DFT results

With r2SCAN+rVV10, we obtain for the band of the antisymmetric Si-Cl stretch of Cl bonded to Si (mixed with the skeletal bend at Si bonded to three Cl and O; 2 modes per cell) at the reacting site after the step Hf-O-H* + SiCl4 → Hf-O-SiCl3* + HCl (earlier: HfCl4 binds at O-H and loses Cl as HCl, then H2O replaces the grafted group's Cl with OH, releasing HCl (three times)) on α-cristobalite SiO<sub>2</sub>(101) surface with 4.9 single silanol groups per nm² (in-plane cell area of 1.6 nm²) (remark: not checked against measurements; the product may have lower forms) an infrared intensity (per cell, field normal to the surface) of 40 km/mol.
Calculations on the band of the rock of CH3 bonded to N (mixed with the rock of CH3 bonded to C; the higher in wavenumber of 2 such; 2 modes per cell) at the reacting site after the step Si-H* + Hf(NEtMe)4 → Si-Hf(NEtMe)3* + HNEtMe on Si(100)-(2×1), with one H on each dimer atom (1.2 nm² cell) with r2SCAN+rVV10 (remark: not checked against measurements; this method's intensities are noisy on Si and Ge, and weak ones by twofold or more; the product may have lower forms) yield an infrared intensity (per cell, field normal to the surface) of 9.1 km/mol.